Computed values

Formula  System  Theory  Remark  ⁷³Ge Fermi contact hyperfine interaction [MHz]  ⁷³Ge axial hyperfine parameter b (defined by A∥ = a + 2b) [MHz]
diamond-cubic germanium  carbon–vacancy pair, at the measured lattice, charge -2, spin 1, about Cs symmetry, nucleus: Ge with 1 C at 1.99 Å and 3 Ge at 2.48 to 2.51 Å, 1.99 Å from the atom with the most spin, mean of 3 alike  r2SCAN on HSE06 geometries  the isotropic part lacks core polarization  4.48  -0.29